Calculated properties

r²SCAN gives NiZnAl₂ [Fm3̄m, cubic] a ρ of 5.67 g/cc, an energy above the convex hull of competing phases of 199 meV atom⁻¹, a cohesion energy of 3.53 eV atom⁻¹ and a N(EF) of 0.32 per eV per atom. r²SCAN predicts that LiHf₃N₄ [I4/mmm, tetragonal] has a ρ of 11.21 g/cc, an energy above the convex hull of competing phases of 15 meV atom⁻¹ and a N(EF) of 0.13 per eV per atom. r²SCAN predicts that LuHg₂ [P6/mmm, hexagonal] has a ρ of 13.99 g/cc, a cohesion energy of 2.12 eV atom⁻¹ and a N(EF) of 0.499 per eV per atom. r2SCAN+rVV10 gives MgAl₂SiP₄ [I4̄, tetragonal] a ρ of 2.32 g/cc, an energy above the convex hull of competing phases of 37 meV atom⁻¹ and a cohesion energy of 4.12 eV atom⁻¹. SCAN gives BaPbMnTcO6 [F-43m] a ρ of 8.13 g/cc. r²SCAN predicts that CsAlSn₄Ge [I4̄m2, tetragonal] has a ρ of 4.90 g/cc, an energy above the convex hull of competing phases of 79 meV atom⁻¹, a cohesion energy of 3.12 eV atom⁻¹ and a N(EF) of 0.15 per eV per atom. r²SCAN gives VMnCo₄Ge₂ [R3̄m, rhombohedral] a ρ of 8.66 g/cc, an energy above the convex hull of competing phases of 5 meV atom⁻¹, a cohesion energy of 4.59 eV atom⁻¹ and a N(EF) of 0.42 per eV per atom. r²SCAN predicts that Nb₂BAs [P6₃/mmc, hexagonal] has a ρ of 7.56 g/cc, an energy above the convex hull of competing phases of 20 meV atom⁻¹, a cohesion energy of 6.26 eV atom⁻¹ and a N(EF) of 0.29 per eV per atom. r2SCAN+U gives NbMoO₄ [P2/c, monoclinic] a ρ of 5.91 g/cc and an energy above the convex hull of competing phases of -60 meV atom⁻¹. r2SCAN+rVV10 predicts that AgAuSb₂Te₂ [Cc, monoclinic] has a ρ of 8.02 g/cc, an energy above the convex hull of competing phases of 31 meV atom⁻¹ and a cohesion energy of 3.00 eV atom⁻¹. r2SCAN+rVV10 gives AlNOF₄ [Pbcm, orthorhombic] a ρ of 2.84 g/cc, an energy above the convex hull of competing phases of -26 meV atom⁻¹ and a cohesion energy of 4.61 eV atom⁻¹. GGA-PBEsol gives ScNb₂MoC₃H [R3m, rhombohedral] a ρ of 7.01 g/cc, an energy above the convex hull of competing phases of 94 meV atom⁻¹ and a N(EF) of 0.35 per eV per atom. r²SCAN predicts that NiCu₄Al₅ [C2/m, monoclinic] has a ρ of 5.55 g/cc, an energy above the convex hull of competing phases of 32 meV atom⁻¹, a cohesion energy of 4.14 eV atom⁻¹ and a N(EF) of 0.23 per eV per atom. r2SCAN+rVV10 gives Rb₂MgI₄ [P2₁/m, monoclinic] a ρ of 3.76 g/cc, an energy above the convex hull of competing phases of 8 meV atom⁻¹ and a cohesion energy of 2.81 eV atom⁻¹. r2SCAN+rVV10 gives NaLi₂P [Fm3̄m, cubic] a ρ of 1.89 g/cc, an energy above the convex hull of competing phases of 21 meV atom⁻¹ and a cohesion energy of 2.64 eV atom⁻¹. r²SCAN predicts that ZrSi₂ [Cmcm, orthorhombic] has a ρ of 4.87 g/cc, an energy above the convex hull of competing phases of -4 meV atom⁻¹, a cohesion energy of 5.67 eV atom⁻¹ and a N(EF) of 0.21 per eV per atom. Measurements on it find a density of 4.88 g/cm³ (orthorhombic, theoretical density). r2SCAN+rVV10 gives Cs₂CdGeTe₄ [C2, monoclinic] a ρ of 4.88 g/cc, an energy above the convex hull of competing phases of 13 meV atom⁻¹ and a cohesion energy of 2.85 eV atom⁻¹. r2SCAN+rVV10 gives Os₃Ge₄As₃ [Im3̄m, cubic] a ρ of 11.00 g/cc, an energy above the convex hull of competing phases of 60 meV atom⁻¹ and a cohesion energy of 5.23 eV atom⁻¹. r2SCAN+U gives Ca3VO4 [I4/mmm] a ρ of 3.83 g/cc and an energy above the convex hull of competing phases of 52 meV atom⁻¹. r²SCAN predicts that VW₆O₁₂ [R3̄, rhombohedral] has a ρ of 9.97 g/cc, an energy above the convex hull of competing phases of 57 meV atom⁻¹ and a cohesion energy of 6.60 eV atom⁻¹. r²SCAN gives Li₆Ag₃Sn [P4/mmm, tetragonal] a ρ of 4.78 g/cc, an energy above the convex hull of competing phases of 94 meV atom⁻¹, a cohesion energy of 2.31 eV atom⁻¹ and a N(EF) of 0.32 per eV per atom. r2SCAN+rVV10 gives AlSb [Pnnm, orthorhombic] a ρ of 4.15 g/cc and a cohesion energy of 3.42 eV atom⁻¹. As measured, AlSb (cubic, F-43m) has a density of 4.26 g/cm³ (298 K). As measured, AlSb (zincblende, F-43m) has a cohesive energy of 165 kcal/mol. r²SCAN predicts that PdCu3Be4 [I4/mmm] has a ρ of 6.90 g/cc, an energy above the convex hull of competing phases of 17 meV atom⁻¹, a cohesion energy of 4.08 eV atom⁻¹ and a N(EF) of 0.27 per eV per atom. r2SCAN+rVV10 gives Ba₄PdSb₂ [I4̄2d, tetragonal] a ρ of 5.54 g/cc, an energy above the convex hull of competing phases of 54 meV atom⁻¹ and a cohesion energy of 3.76 eV atom⁻¹.